Calculated properties

Q: What does DD-PBE0 on HSE06 geometries give for the antimony-gallium pair (Sb<sub>Sn</sub>–Ga<sub>Sn</sub>) in tetragonal rutile SnO<sub>2</sub> (charge +1, spin 1/2, about Cs symmetry, nucleus: Sb with 6 O at 1.97 to 2.01 Å, part of the defect, 4.88 Å from the atom with the most spin)?
A: The ¹²¹Sb nuclear quadrupole coupling constant is 73.7 MHz and the integrated spin magnetization in the atom's Voronoi volume is 0.000 electrons.